Calculated properties

Within a collision-limit estimate on r2SCAN-D4//PBE0-D3(BJ) with Lindemann falloff, the gas-phase reaction Al(EtCp) → Al + EtCp (remark: not checked against measurements) is found to have a log10 of the upper-bound first-order rate constant (s⁻¹) at 300 °C under 100 Pa of N2 of -16.4.
Within transition-state theory on optB88-vdW//r2SCAN+rVV10, the reaction Mo(cht)(CO)3 → Mo(cht)(CO)2* + CO* (Mo(cht)(CO)3 = tricarbonyl(cycloheptatriene)molybdenum) at a full inhibitor layer of 3-hexyne (bound by hexyne → C6H9* + ½ H2; 3.3 per nm²) on bare molybdenum(110) (1.54 nm² cell, gas at 10 Pa) (remark: not checked against measurements; a spectator ligand has slipped on or left its metal; an unconfirmed saddle; with estimated vibrations) is found to have a log₁₀ of the net reaction rate per surface site (s⁻¹) at 150 °C, side reactions ignored of -22.4, a log₁₀ of the net reaction rate per surface site (s⁻¹) at 250 °C, side reactions ignored of -18.9 and a log₁₀ of the net reaction rate per surface site (s⁻¹) at 350 °C, side reactions ignored of -16.6.